With HISS, we obtain for the V_O-V_Zr complex in HfZrO4 (Pc) (O site, CN = 1 Hf + 2 Zr, ⟨d⟩ = 2.11 Å, M = 0 μB (q = 0) and 1 μB (q = -1)) (remark: one charge is never the lowest (negative U); one vibration describes it poorly; from an extrapolated curve; such values missed their lab check) a Huang-Rhys parameter for charge state 0, from the relaxed geometry of charge state -1 of 41.
Calculations on the C_O-Cu_i complex in alpha-quartz SiO2 (P3221) (M_tot = 0 μ_B at q = +3, M_tot = 1 μ_B at q = +2, metastable state at q = +2) with HSE06 (remark: the same atoms are lower as another defect; a lower electronic state was found; the pair isn't bound at some charges; an unsure charge correction; one vibration describes it poorly; such values missed their lab check) yield a Huang-Rhys parameter for charge state +3, from the relaxed geometry of charge state +2 of 80, a 1D effective phonon energy ħΩ, charge +3, +3/+2 CCD of 16 meV, a Huang-Rhys parameter for charge state +2, from the relaxed geometry of charge state +3 of 69, a 1D effective phonon energy ħΩ, charge +2, +3/+2 CCD of 19 meV and an emission FWHM at 0 K for electron capture in charge state +3 of 0.56 eV.
Calculations on the Si_Hf-Si_Hf complex in monoclinic HfO2 (P21/c) (spin-polarized, total moment 0 μB at charge state 0 and 1 μB at charge state -1) with HISS (remark: one charge is never the lowest (negative U); one vibration describes it poorly; from an extrapolated curve; such values missed their lab check) yield a Huang-Rhys parameter for charge state -1, from the relaxed geometry of charge state 0 of 91.